{"formula": "amorphous phase of TiSi2O6", "case": "one HCl molecule, at one cell's lowest site, centred 3.12 Å from the nearest atom of the undisturbed glass, closest contact H to O 2.18 Å", "xc": "PBE0-D3(BJ) on r2SCAN+rVV10 geometries", "remark": "not checked against measurements; a learned potential made the glass; bonds of the glass change; for the intact gas, which may also react with the glass; counted from a lower form of the glass", "solution energy (from the free gas, negative if bound) [eV]": -0.41}
{"formula": "additional gold atom in the amorphous HfSiO4 matrix", "case": "charge +1, Fermi level at mid-gap, mean over cells' lowest sites", "xc": "PBEsol on r2SCAN geometries", "remark": "not checked against measurements; a learned potential made the glass", "solution energy (against bulk Au) [eV]": 1.85, "solution energy (against a free Au atom) [eV]": -1.88}
{"formula": "RuAl (ruthenium aluminide)", "sg": "Pm-3m", "case": "substitutional rhodium impurity at the aluminum site", "xc": "optB86b-vdW on r2SCAN geometries", "remark": "not checked against measurements", "solution energy (against bulk Rh and bulk Al) [eV]": 2.17}
{"formula": "NiSi2 (nickel disilicide)", "sg": "Fm-3m", "case": "substitutional niobium impurity at the silicon site", "xc": "optB86b-vdW on r2SCAN geometries", "remark": "not checked against measurements", "solution energy (against bulk Nb and bulk Si) [eV]": 0.61}
{"formula": "NiAl (nickel monoaluminide)", "sg": "Pm-3m", "case": "substitutional bismuth impurity at the nickel site, rich limits set by the pure elements or spontaneous vacancies, ignoring other compounds", "xc": "DFT (r2SCAN)", "remark": "not checked against measurements; may not be converged with the cell's size", "solution energy (Ni-rich, Bi from bulk Bi) [eV]": 5.68, "solution energy (Al-rich, Bi from bulk Bi) [eV]": 4.62}
{"formula": "WC (tungsten carbide)", "sg": "P-6m2", "case": "substitutional gallium impurity at the carbon site, rich limits set by the pure elements or spontaneous vacancies, ignoring other compounds", "xc": "RPBE on r2SCAN geometries", "remark": "not checked against measurements", "solution energy (W-rich, Ga from bulk Ga) [eV]": 5.48, "solution energy (C-rich, Ga from bulk Ga) [eV]": 5.89}
{"formula": "Re (rhenium)", "sg": "P6_3/mmc", "case": "carbon in an interstitial position, most stable site, C next to 6 Re, C taken from diamond", "xc": "DFT (r2SCAN)", "remark": "this method missed its lab check on heats of solution", "solution energy (without zero-point energy) [eV]": 0.14}
{"formula": "Pt", "sg": "Fm-3m", "case": "interstitial S, most stable site, S taken from H2S with release of H2", "xc": "PBEsol on rescaled r2SCAN geometries", "remark": "not checked against measurements; run without spin, though r2SCAN would give the crystal moments; the small cell strains the interstitial, raising its energy", "solution energy (without zero-point energy) [eV]": 2.90, "solution energy (with zero-point energy from r2SCAN) [eV]": 2.84}
{"formula": "CoSi (cobalt monosilicide)", "sg": "P2_13", "case": "helium trapped by the silicon vacancy, He next to 7 Co and 6 Si, including the vacancy's formation, He taken from He gas, removed Si referred to the pure element", "xc": "PBEsol on rescaled r2SCAN geometries", "remark": "not checked against measurements", "solution energy (without zero-point energy) [eV]": 5.05, "solution energy (with zero-point energy from r2SCAN) [eV]": 5.15}
{"formula": "Ti5Si3 (pentatitanium trisilicide)", "sg": "P6_3/mcm", "case": "substitutional hafnium impurity at the silicon site, rich limits set by the pure elements or spontaneous vacancies, ignoring other compounds", "xc": "PBEsol on r2SCAN geometries", "remark": "not checked against measurements", "solution energy (Ti-rich, Hf from bulk Hf) [eV]": 1.81, "solution energy (Si-rich, Hf from bulk Hf) [eV]": 4.05}
{"formula": "extra yttrium atom in fluorosilicate glass (SiOF) with F content of 7%", "case": "charge +1, Fermi level at mid-gap, mean over cells' lowest sites", "xc": "HSE06 on r2SCAN geometries", "remark": "not checked against measurements; the glass is a bond-switching model", "solution energy (against a free Y atom) [eV]": -5.40}
{"formula": "amorphous SnO2", "case": "one Kr atom, at one cell's lowest site, centred 1.43 Å from the nearest atom of the undisturbed glass, closest contact Kr to O 2.61 Å", "xc": "PBE0-D3(BJ) on r2SCAN+rVV10 geometries", "remark": "not checked against measurements; a learned potential made the glass; bonds of the glass change", "solution energy (from the free gas, negative if bound) [eV]": 2.15}
{"formula": "Ta5N6", "sg": "P63/mcm", "case": "interstitial Ir", "xc": "PBEsol on r2SCAN geometries", "remark": "not checked against measurements", "solution energy (against bulk Ir) [eV]": 5.60}
{"formula": "additional zinc atom in the amorphous Y2O3 matrix", "case": "charge +2, Fermi level at mid-gap, mean over cells' lowest sites", "xc": "HSE06 on r2SCAN geometries", "remark": "not checked against measurements; a learned potential made the glass; the glass settled further in some cells", "solution energy (against a free Zn atom) [eV]": -2.51}
{"formula": "additional vanadium atom in the amorphous TiN matrix", "case": "relaxed from the largest voids, mean over sites", "xc": "DFT (r2SCAN)", "remark": "not checked against measurements; a learned potential made the glass; an estimate, as the glass settled further at some sites", "solution energy (against bulk V) [eV]": -0.14}
{"formula": "interstitial Mo atom in a-SiOₓ (x = 1.75)", "case": "charge +1, Fermi level at mid-gap, mean over cells' lowest sites", "xc": "r2SCAN+rVV10 on r2SCAN geometries", "remark": "not checked against measurements; the glass is a bond-switching model", "solution energy (against bulk Mo) [eV]": 4.74, "solution energy (against a free Mo atom) [eV]": -1.25}
{"formula": "V2N (divanadium nitride)", "sg": "P-31m", "case": "fluorine trapped by the nitrogen vacancy, the lowest of the inequivalent N sites, F next to 6 V, including the vacancy's formation, F taken from F2 gas, removed N referred to the pure element", "xc": "DFT (r2SCAN)", "remark": "not checked against measurements", "solution energy (without zero-point energy) [eV]": 1.91, "solution energy (with zero-point energy) [eV]": 1.94}
{"formula": "single Ir impurity atom in glassy SiO2 with 1 OH group to 6 Si", "case": "charge +1, Fermi level at mid-gap, mean over cells' lowest sites", "xc": "DD-PBE0 on r2SCAN geometries", "remark": "not checked against measurements; the glass is a bond-switching model; the glass settled further in some cells; this method may prefer other sites", "solution energy (against a free Ir atom) [eV]": -1.93}
{"formula": "MoP", "sg": "P-6m2", "case": "Ni on Mo's site, rich limits set by the pure elements or spontaneous vacancies, ignoring other compounds", "xc": "DFT (r2SCAN)", "remark": "not checked against measurements", "solution energy (Mo-rich, Ni from bulk Ni) [eV]": 1.67, "solution energy (P-rich, Ni from bulk Ni) [eV]": 0.25}
{"formula": "Ta2N", "sg": "P-31m", "case": "Pt on N's site, the lowest of the inequivalent sites, rich limits set by the pure elements or spontaneous vacancies, ignoring other compounds", "xc": "RPBE on r2SCAN geometries", "remark": "not checked against measurements", "solution energy (Ta-rich, Pt from bulk Pt) [eV]": 4.17, "solution energy (N-rich, Pt from bulk Pt) [eV]": 6.52}
{"formula": "Ti2CN", "sg": "I41/amd", "case": "interstitial Pd, an ordered alloy", "xc": "optB86b-vdW on r2SCAN geometries", "remark": "not checked against measurements; it pushes an atom of N off its site", "solution energy (against bulk Pd) [eV]": 7.78}
{"formula": "Ta2C (tantalum hemicarbide)", "sg": "P-3m1", "case": "substitutional iron impurity at the carbon site", "xc": "DFT (r2SCAN)", "remark": "not checked against measurements", "solution energy (against bulk Fe and diamond) [eV]": 7.10}
{"formula": "Ni3Si (trinickel silicide)", "sg": "Pm-3m", "case": "phosphorus in an interstitial position, most stable site, P taken from PH3 with release of H2", "xc": "RPBE on rescaled r2SCAN geometries", "remark": "not checked against measurements; the small cell strains the interstitial, raising its energy", "solution energy (without zero-point energy) [eV]": 2.59, "solution energy (with zero-point energy from r2SCAN) [eV]": 2.44}
{"formula": "W2C (tungsten semicarbide)", "sg": "P-31m", "case": "fluorine trapped by the carbon vacancy, the lowest of the inequivalent C sites, F next to 6 W and 1 C, including the vacancy's formation, F taken from HF with release of H2, removed C referred to the pure element", "xc": "PBEsol on rescaled r2SCAN geometries", "remark": "not checked against measurements", "solution energy (without zero-point energy) [eV]": 3.41, "solution energy (with zero-point energy from r2SCAN) [eV]": 3.34}
{"formula": "ZrN (zirconium mononitride)", "sg": "Fm-3m", "case": "substitutional hafnium impurity at the zirconium site, rich limits set by the pure elements or spontaneous vacancies, ignoring other compounds", "xc": "optB86b-vdW on r2SCAN geometries", "remark": "not checked against measurements", "solution energy (Zr-rich, Hf from bulk Hf) [eV]": -0.29, "solution energy (N-rich, Hf from bulk Hf) [eV]": -3.11}
{"formula": "Mo3Si (trimolybdenum silicide)", "sg": "Pm-3n", "case": "substitutional chromium impurity at the silicon site", "xc": "PBEsol on r2SCAN geometries", "remark": "not checked against measurements", "solution energy (against bulk Cr and bulk Si) [eV]": 2.22}
{"formula": "extra Y atom in amorphous phosphosilicate with eight Si per P", "case": "charge +1, Fermi level at mid-gap, mean over cells' lowest sites", "xc": "PBEsol on r2SCAN geometries", "remark": "not checked against measurements; the glass is a bond-switching model", "solution energy (against bulk Y) [eV]": -3.32, "solution energy (against a free Y atom) [eV]": -7.93}
{"formula": "AlIr", "sg": "Pm-3m", "case": "substitutional tantalum impurity at the iridium site", "xc": "DFT (r2SCAN)", "remark": "not checked against measurements; the ideal crystal is unstable in this method", "solution energy (against bulk Ta and bulk Ir) [eV]": 2.85}
{"formula": "NbAl3 (niobium trialuminide)", "sg": "I4/mmm", "case": "substitutional tungsten impurity at the aluminum site, the lowest of the inequivalent sites", "xc": "RPBE on r2SCAN geometries", "remark": "not checked against measurements", "solution energy (against bulk W and bulk Al) [eV]": 2.21}
{"formula": "TiC", "sg": "Fm-3m", "case": "interstitial Ga", "xc": "RPBE on r2SCAN geometries", "remark": "not checked against measurements; it pushes an atom of C off its site", "solution energy (against bulk Ga) [eV]": 5.87}
{"formula": "ZrC (zirconium monocarbide)", "sg": "Fm-3m", "case": "molybdenum in an interstitial position", "xc": "optB86b-vdW on r2SCAN geometries", "remark": "not checked against measurements", "solution energy (against bulk Mo) [eV]": 8.61}
{"formula": "TiSi2 (titanium disilicide)", "sg": "Cmcm", "case": "substitutional aluminum impurity at the titanium site, rich limits set by the pure elements or spontaneous vacancies, ignoring other compounds", "xc": "RPBE on r2SCAN geometries", "remark": "not checked against measurements", "solution energy (Ti-rich, Al from bulk Al) [eV]": 3.27, "solution energy (Si-rich, Al from bulk Al) [eV]": 1.89}